Simulation summary

Ga7P4AsSb2 [Cm], neutral Ga vacancy (site 3 of 7), 28-atom cell, from the pure elements
functional: optB86b-vdW
remark: doubtful: it includes the strain energy of another functional's geometry
formation energy: 2.6 eV

KCr₃S₅ [C2/m, No. 12], V_S[0] (site 4 of 5), 36-atom simulation cell, with respect to the elemental phases
functional: optB88-vdW
remark: not the ground state; doubtful: it includes the strain energy of another functional's geometry
formation energy: 3.2 eV

Sc₂MoGa₅ [I4mm, No. 107], V_Mo[0], 32-atom simulation cell, with respect to the elemental phases
functional: DFT-HSE06
remark: doubtful: it includes the strain energy of another functional's geometry
formation energy: 1.0 eV

InGa3N4 [P-4m2], neutral In vacancy, 32-atom cell, from the pure elements
functional: DFT-HSE06
remark: doubtful: it includes the strain energy of another functional's geometry
formation energy: 6.0 eV

In₃Ga₂AlAs₆ [Pmm2, No. 25], V_As[0] (site 2 of 4), 24-atom simulation cell, with respect to the elemental phases
functional: SevenNet-0 (machine-learned potential)
formation energy: 1.9 eV

CuGaSiSe₄ [I4̄, No. 82], Liᵢ[0], 35-atom simulation cell, with respect to the elemental phases
functional: DFT-HSE06
remark: doubtful: it includes the strain energy of another functional's geometry
formation energy: 0.1 eV

Y₆ScInN₈ [P2/m, No. 10], V_Y[0] (site 4 of 4), 32-atom simulation cell, with respect to the elemental phases
functional: DFT (LDA)
remark: doubtful: it includes the strain energy of another functional's geometry
formation energy: 9.9 eV

BaIrRhO₆ [P312, No. 149], Fᵢ[0], 27-atom simulation cell, with respect to the elemental phases
functional: DFT-PBEsol
formation energy: -1.0 eV